| formula | case | functional | remark | result |
|---|---|---|---|---|
| In vacancy near the interface of Al2O3 on cation-terminated In0.5Ga0.5As(001) | 3.3 Å into the In0.5Ga0.5As from interface 2, the lower cation-terminated (001) face of In0.5Ga0.5As against Al2O3, at a site bonded to 4 As, Fermi level at the VBM of In0.5Ga0.5As, against tetragonal In | HISS | one site in one model; the defect moves or rebonds away from this site; not converged with the cell's size; a hybrid's energy for a metal is a doubtful reference; not checked against measurements | formation energy (q = +3) 1.68 eV |
| Al2O3/Al0.25Ga0.75N(0001) with N_O near the interface | 4.7 Å into the amorphous Al2O3 from interface 1, the Ga face, (0001), of Al0.25Ga0.75N against Al2O3, at a site bonded to 3 Al, Fermi level at the VBM of Al0.25Ga0.75N, against N2 molecules and O2 molecules | HISS | one site in one model; not checked against measurements | formation energy (q = 0) 5.31 eV; formation energy (q = -1) 7.24 eV |
| CHCHCC surface species on a Ni2Al3(10-11) slab with aluminum termination | - | r2SCAN+rVV10//rev-vdW-DF2 | the same calculation in rev-vdW-DF2 missed its lab check | reaction energy of formation from gaseous CH4 and gaseous H2 5.34 eV |
| interstitial oxygen near the interfaces of a Hf0.5Zr0.5O2/SiO2 bilayer dielectric on Si(001) | 1.9 Å into the amorphous Hf0.5Zr0.5O2 from interface 3, the second interface of SiO2 with Hf0.5Zr0.5O2, bonded to 1 Hf + 1 O + 1 Zr at charge 0, bonded to 1 Hf + 1 Zr at charge -2, Fermi level at the VBM of Si, against O2 molecules | DFT-HSE06 | one site in one model; not converged with the cell's size; not checked against measurements | formation energy (q = 0) 0.76 eV |